Simulation summary

crystal & case & functional & remark & Ga 2p chemical shift in binding energy, referenced to the average of all Ga sites in the defect-free film [eV] \\
\hline
amorphous multicomponent oxide with In, Ga and Zn cations in a mole ratio of 2:3:1 & Ga atom (neighbours O at 1.84, 1.86, 1.87 and 1.94 Å; H at 1.89 Å; nearest metal In at 3.02 Å; 1.89 Å from the defect) at interstitial H (charge -1; as H on metal; nearest metals Ga at 1.9 Å, Ga at 2.0 Å, In at 2.0 Å, Zn at 2.6 Å and In at 3.3 Å) & LAK ΔSCF on r2SCAN geometries & not checked against measurements; a learned potential made the glass; usually not the lowest form at this charge; without the cell's charged background, about 0.2 eV higher per unit of positive charge & 0.03 \\
amorphous multicomponent oxide with In, Ga and Zn cations in a mole ratio of 3:2:1 & Ga atom (neighbours O at 1.83, 1.89, 1.95 and 2.08 Å; H at 1.79 Å; nearest metal In at 3.06 Å; 1.79 Å from the defect) at an O vacancy holding one H (charge +1; as H on metal; the missing O was bonded to 1 In, 1 Ga and 1 Zn; nearest metals Ga at 1.8 Å, In at 2.1 Å, Zn at 2.3 Å, Ga at 3.1 Å and In at 3.7 Å) & r2SCAN ΔSCF & not checked against measurements; a learned potential made the glass; without the cell's charged background, about 0.2 eV higher per unit of positive charge & 0.43 \\